DFT results

When NaAgSc2Te3Se (No. 123) is calculated with PET-MAD-S 1.6 (machine-learned potential) (remark: doubtful: the cell and its end members may not have kept one structure), the energy of mixing from NaAgSc2Te4 and NaAgSc2Se4 in the P4/mmm structure is 20.20 meV/atom.
When NaAgSc2TeSe3 (No. 47) is calculated with PBE (remark: doubtful: the cell and its end members may not have kept one structure), the energy of mixing from NaAgSc2Te4 and NaAgSc2Se4 in the P4/mmm structure is 25.19 meV/atom.